Computed values

AuNb (space group P4/mmm) by PBEsol (remark: without LO-TO splitting) → highest phonon wavenumber at q = 0 (without LO–TO splitting) 188 1/cm
AuNa2AsS4 (space group Pmn21), on the lattice of AgNa2AsS4 by PBEsol → average electron effective mass 0.86 mₑ
CdZn5Fe (space group Ama2) by SevenNet-l3i5 (machine-learned potential) (remark: without LO-TO splitting) → highest phonon wavenumber at q = 0 (without LO–TO splitting) 263 1/cm
Al2ZnTa (space group I4/mmm) by HSE12s (remark: without LO-TO splitting) → highest phonon wavenumber at q = 0 (without LO–TO splitting) 347 1/cm
ZnCd2Mg3Se6 (space group P-4m2) by HSE06 → calculated density 4.354 g/cm³, mean nearest-neighbour distance 2.566 Å, lattice constant a 4.221 Å, unit-cell parameter c 17.92 Å, mean distance between the selenium site and the 4 closest atoms 2.586 Å
β-Bi2O3 by r2SCAN → elastic tensor component C33 77.94 GPa, elastic tensor component C44 31.45 GPa, VRH Poisson's ratio 0.168, longitudinal wave velocity of the polycrystalline aggregate 2.904 km/s, polycrystalline transverse sound velocity 1.835 km/s, Debye temperature from elastic wave velocities 232.2 K [measured: Bi2O3 (α, P21/c): Debye temperature 316 K]
NiTa6As2 (space group P-62m) by PBEsol → N(E) within ~0.2 eV of EF 0.789 states/eV per atom
CoGdGe3 (space group I4mm) by SevenNet-l3i5 (machine-learned potential) → elastic tensor component C44 16.38 GPa, VRH Poisson's ratio 0.397, longitudinal wave velocity of the polycrystalline aggregate 4.033 km/s, polycrystalline transverse sound velocity 1.664 km/s, Debye temperature from elastic wave velocities 213.2 K